With DFT-r2SCAN, we obtain for a (111) slab of orthorhombic CmNi in Cmcm a specific surface energy of 1.10 J m-2.

With DFT-r2SCAN, we obtain for the (10-11) surface of La2BiS in P63/mmc a specific surface energy of 0.75 J m-2.

With DFT-r2SCAN, we obtain for a (311) slab of monoclinic HfTh2O6 in P2_1/c (remark: perhaps lowered by a distortion) a specific surface energy of 1.04 J m-2.

Calculations on a (0001) slab of rhombohedral Cr7AlO12 in R3 with r²SCAN+U yield a specific surface energy of 1.75 J m-2.

With r²SCAN+rVV10, we obtain for a (10-1) slab of monoclinic AsS2 in P2_1 a specific surface energy of 0.21 J m-2.

Calculations on the (211) surface of Th2Co2In in P4/mbm (no spin) with DFT-r2SCAN (remark: perhaps lowered by a distortion) yield a specific surface energy of 1.19 J m-2.

Calculations on the (100) surface of Ba4Bi2Te in I-42d with DFT-r2SCAN (remark: may be polar) yield a specific surface energy of 0.59 J m-2.

Calculations on a (201) slab of orthorhombic AgSbTe in Pnma with r²SCAN+rVV10 (remark: perhaps lowered by a distortion) yield a specific surface energy of 0.35 J m-2.

With DFT-r2SCAN, we obtain for a (103) slab of tetragonal BaNaPoBr in P4/nmm a specific surface energy of 0.28 J m-2.

Calculations on a (100) slab of monoclinic Ta4IrNi7Te8 in Cm (no spin) with DFT-r2SCAN yield a specific surface energy of 0.05 J m-2.

Calculations on a (211) slab of cubic MnTe2 in Fd-3m with DFT-r2SCAN yield a specific surface energy of 0.38 J m-2.

With DFT-r2SCAN, we obtain for a (10-11) slab of rhombohedral Sc2Ca3O6 in R-3c (remark: may be polar) a specific surface energy of 1.31 J m-2.

Calculations on a (01-12) slab of rhombohedral InZnAsTe in R3m with r²SCAN+rVV10 (remark: may be polar) yield a specific surface energy of 0.76 J m-2.

Calculations on a (11-20) slab of rhombohedral Ni3BeO4 in R3m with DFT-r2SCAN yield a specific surface energy of 1.54 J m-2.

Calculations on a (105) slab of tetragonal IrB in I4_1md with DFT-r2SCAN yield a specific surface energy of 1.92 J m-2.

Calculations on a (100) slab of orthorhombic Ga2SbAs in Pna2_1 with r²SCAN+rVV10 yield a specific surface energy of 0.66 J m-2.

Calculations on a (101) slab of orthorhombic Mo4CH2 in Pbam with DFT-r2SCAN yield a specific surface energy of 2.56 J m-2.

Calculations on a (01-12) slab of trigonal SnInZnSb3 in P3m1 with DFT-r2SCAN yield a specific surface energy of 0.44 J m-2.

With DFT-r2SCAN, we obtain for a (001) slab of orthorhombic CoFe2WP2 in Pmn2_1 a specific surface energy of 2.22 J m-2.

With DFT-r2SCAN, we obtain for a (310) slab of cubic Fe3Si in Pm-3n a specific surface energy of 2.30 J m-2.

With DFT-r2SCAN, we obtain for the (101) surface of ReIr in Pmma a specific surface energy of 3.62 J m-2.

With r²SCAN+U, we obtain for a (101) slab of orthorhombic RuNi2Mg2Li3O8 in Cmm2 (remark: may be polar) a specific surface energy of 1.17 J m-2.

Calculations on the (023) surface of ReO2 in Pbcn with r²SCAN+rVV10 yield a specific surface energy of 2.36 J m-2.

Calculations on the (10-2) surface of Ba3Si(BF4)4F6 in P1 with DFT-r2SCAN yield a specific surface energy of 0.32 J m-2.